1. 3R-copper aluminum oxide(01-12) slab: r2SCAN IP 4.76 eV
2. monoclinic Ga2Ag2Se3S [C2]: HSE06 computed Eg 1.59 eV
3. tetragonal silver zinc aluminum telluride (AgZn2AlTe4) [I-42m], (102) facet: r²SCAN+rVV10 IP 5.44 eV
4. tetragonal intermetallic Ta2Ga [I4/mcm]: r2SCAN volume 16.7 Å3/atom
5. trigonal lithium neodymium copper phosphide (LiNdCu2P2) [P-3m1]: r2SCAN volume 15.7 Å3/atom
6. CdCrO(PO4) [C2/c]: HSE06 E_f -2.09 eV atom⁻¹
7. D8m pentatungsten trisilicide: r2SCAN volume 14.3 Å3/atom
8. fayalite (iron orthosilicate): PBEsol+DMFT at 600 K, paramagnetic largest equal-time local moment ⟨m_z²⟩^(1/2) from dynamical mean-field theory (DMFT) 3.90 Bohr magnetons, max. long-lived local moment mz (DMFT, PM phase) 3.88 Bohr magnetons, PM-phase electronic gap within DMFT 3.38 eV
9. MgSb2O6 [P42/mnm], (110) surface: r2SCAN surface energy per unit area 1.40 J m⁻²
10. orthorhombic calcium zirconium oxide (Ca2ZrO4) [Pbam], (010) facet: r2SCAN surface energy per unit area 1.27 J m⁻²
11. rock-salt nickel hydride: r2SCAN volume 6.2 Å3/atom
12. TiFeSb [F-43m]: r2SCAN maximum magnetic moment on an individual atom 2.06 Bohr magnetons, μ_0M_s 0.21 T, unsigned degree of spin polarisation at EF 85 %